crystal; space group; method; result
ScPtGe; Pnma, #62; r2SCAN; "shortest Pt–Ge bond length 2.48 Å; shortest Sc–Pt bond length 2.89 Å"
C12H19BiN2O4S; Pc, #7; r²SCAN+rVV10; "shortest H–C bond length 1.08 Å; nearest-neighbour C–C distance 1.39 Å; shortest O–S bond length 1.46 Å; shortest N–C bond length 1.47 Å; shortest Bi–C bond length 2.21 Å"
HfTiTaPd; P4mm, #99; r2SCAN; "shortest Ti–Pd bond length 2.78 Å; shortest Ti–Ta bond length 2.81 Å; shortest Hf–Pd bond length 2.86 Å"
SrZn2P2; P-3m1, #164; r2SCAN; "shortest Zn–P bond length 2.45 Å; shortest Sr–P bond length 3.06 Å"
Mn2P3O10; P21/m, #11; r²SCAN+U; "shortest P–O bond length 1.49 Å; shortest Mn–O bond length 1.96 Å"
Cs6SBr4; R-3c; r²SCAN+rVV10; "shortest Cs–S bond length 3.22 Å; shortest Cs–Br bond length 3.62 Å"
Rb3GaBi2; Ibam; r²SCAN+rVV10; "shortest Ga–Bi bond length 2.84 Å; shortest Rb–Bi bond length 3.59 Å"
Gd2Y3S6; C2/m; r2SCAN; "shortest Y–S bond length 2.74 Å; shortest Gd–S bond length 2.77 Å"
La4PdSn; P21/m, #11; r2SCAN; "shortest La–Pd bond length 2.83 Å; shortest La–Sn bond length 3.31 Å"
Ca2MnNi4As3; P-4m2; r2SCAN; "shortest Ni–As bond length 2.33 Å; shortest Mn–Ni bond length 2.40 Å; shortest Ca–As bond length 3.05 Å"
MgCrSnCl6; Cc; r²SCAN+U+rVV10; "shortest Cr–Cl bond length 2.40 Å; shortest Mg–Cl bond length 2.47 Å; shortest Sn–Cl bond length 2.68 Å"
Ca3Ni4Al2; C2/m, #12; r2SCAN; "shortest Ni–Al bond length 2.36 Å; shortest Ca–Ni bond length 2.88 Å"
Pt5Al; Cmmm, #65; r2SCAN; "shortest Pt–Al bond length 2.69 Å; nearest-neighbour Pt–Pt distance 2.70 Å"
Rb4KTl3Cl8; R-3m, #166; r²SCAN+rVV10; "shortest K–Cl bond length 3.16 Å; shortest Tl–Cl bond length 3.20 Å; shortest Rb–Cl bond length 3.24 Å"
Zr2At5Cl; Amm2, #38; r²SCAN+rVV10; "shortest Zr–Cl bond length 2.55 Å; shortest Zr–At bond length 2.97 Å"
(NH4)2Co(H2P2O7)2·2H2O; P-1, #2; r²SCAN+U+rVV10; "shortest H–O bond length 0.98 Å; shortest N–H bond length 1.03 Å; shortest P–O bond length 1.50 Å; shortest Co–O bond length 2.06 Å"